Formula  System  Method  Remark  Result
(0001) surface of β-Si3N4 with NH2 and NH coverages of 6.0 and 6.0 nm⁻²  Zn atom (bonded to 2 C, and to N of the surface) of intact adsorbed ZnEt2, surface coverage 0.67 nm⁻²  r2SCAN+rVV10  -  d_min(Zn–C) 1.97 Å; max. Zn-C bond distance 1.98 Å; adsorbate–surface Zn–N bond length 2.21 Å; height above the topmost non-hydrogen atom of the adsorbate-free surface 2.0 Å
a-InGaZnO4 (6.9 OH/nm²)  Zn atom (bonded to 2 C, and to O of the surface) of intact adsorbed ZnMe2, surface coverage 0.86 nm⁻²  r2SCAN+rVV10  one small patch, and a learned potential made the glass; the surface is metastable, as it has a lower form  d_min(Zn–C) 1.95 Å; max. Zn-C bond distance 1.97 Å; adsorbate–surface Zn–O bond length 2.12 Å; height above the topmost non-hydrogen atom of the adsorbate-free surface 0.3 Å